Within LAK on r2SCAN geometries, a Ga atom (bonded to 4 O; 3.61 Å from the defect) at an O vacancy (charge 0; the missing O was bonded to 2 In, 1 Ga and 1 Zn; nearest metals In at 1.9 Å, Zn at 2.0 Å, Ga at 2.0 Å, In at 2.1 Å and Zn at 3.3 Å) in amorphous InGaZnO4 (remark: such values missed their lab check; a learned potential made the glass) is found to have a C_Q(⁷¹Ga) of 14.5 MHz.